We ran r²SCAN+rVV10 with HSE06 band edges on the SeO₂(100)/hexagonal GaN(112̄0) heterointerface and found that its VBO (film relative to the substrate) is -2.53 eV and its CBO (film relative to the substrate) is -0.711 eV.

We ran r2SCAN meta-GGA on a (202̄1) slab of hexagonal Mn₃Ge and found that its vacuum work function is 4.2 eV.

When a PtGe₂(110)/LaP(100) Schottky contact is calculated with r²SCAN+rVV10 with HSE06 band edges (remark: this method failed a lab check: a barrier's change between two metals on one substrate), the n-SBH is -0.353 eV and the p-SBH is 0.427 eV.

We ran r²SCAN+rVV10 on Pa-3 RuTe2(111) on P63/mmc WSe2(0001) and found that its work of separation W_sep is 0.383 J/m2, its shortest interfacial contact distance is 3.48 Å and its interface dipole Δ is 0.123 eV.

When the interface between Ba and ZnS(001) is calculated with r²SCAN with HSE06 band edges (remark: this method failed a lab check: a barrier's change between two contacts on one III–V crystal; this method failed a lab check: a barrier's change between two nitrides or other such compounds on Si or Ge), the n-SBH is 0.874 eV and the p-SBH is 2.48 eV.

We ran r²SCAN+rVV10 with HSE06 band edges on Fm-3m Al(110) on P-4m2 AlGaAs2(100) [zincblende (110)] (remark: this method failed a lab check: a barrier's change between two metals on one substrate) and found that its n-SBH is 0.994 eV and its p-SBH is 0.756 eV.

When the junction between Zn₀.₃₁₂₅Cd₀.₆₈₇₅Te and Zn₀.₁₈₇₅Cd₀.₅Mg₀.₃₁₂₅Te, (001) orientation, at the in-plane lattice constant of Zn₀.₃₇₅Cd₀.₆₂₅Te is calculated with HSE06+SOC, the CBO (second layer relative to the first layer) is 0.199 eV, the VBO (first layer relative to the second layer) is 0.227 eV, the computed E_g(first layer) is 1.40 eV and the computed E_g(second layer) is 1.83 eV.

We ran r²SCAN+rVV10 with HSE06 band edges on the SnS(100)/cubic LaAlO₃(110) heterointerface and found that its VBO (film relative to the substrate) is 2.93 eV and its CBO (film relative to the substrate) is -0.707 eV.

We ran r²SCAN with HSE06 band edges on Al on Ge(111) and found that its n-SBH is 0.551 eV and its p-SBH is 0.102 eV. When Al on Ge is measured, the Schottky barrier for electrons is 0.48 eV (300 K, n-type; average where reported values spread) and the Schottky barrier for holes is 0.18 eV (interface Fermi level above valence-band maximum).

We ran derived from HSE06 and from an estimate of the branch point (r²SCAN) on β-gallium oxyhydroxide in Pmn2₁ and found that its shifted branch point energy E_BP above the conduction band edge is -0.951 eV.

We ran r²SCAN+rVV10 on Im-3m Fe(100) on P42/mnm IrO2(110) and found that its work of separation W_sep is 3.39 J/m2, its shortest interfacial contact distance is 1.77 Å and its work function difference (film minus the substrate) is -2.20 eV.

When a PtTeS/Mo₀.₅W₀.₅Se₂ van der Waals heterostructure is calculated with r²SCAN+rVV10 with HSE06 band edges (remark: unreliable, as it has next to no gap), the CBO (top layer relative to the bottom layer) is -1.43 eV.

We ran r2SCAN meta-GGA on a film of a-Ta₀.₇Sc₀.₃O₁.₆N₀.₄ on GaN (remark: a learned potential made the glass) and found that its density of the insulating layer is 6.73 g cm⁻³ and its optical dielectric constant of the insulator is 4.57.

When Ge(110) on ZnSnP₂(110) is calculated with r²SCAN+rVV10, the work of separation W_sep is 2.19 J/m2, the shortest interfacial contact distance is 2.35 Å and the interface dipole Δ is 0.0143 eV.

When Ir on BP(001) is calculated with r2SCAN meta-GGA, the areal energy density of the interface is 1.03 J/m2.

When the SrCl₂(111)/InP(100) heterointerface, coincidence cell 4 is calculated with r²SCAN+rVV10 with HSE06 band edges, the VBO (film relative to the substrate) is -3.12 eV and the CBO (film relative to the substrate) is 2.14 eV.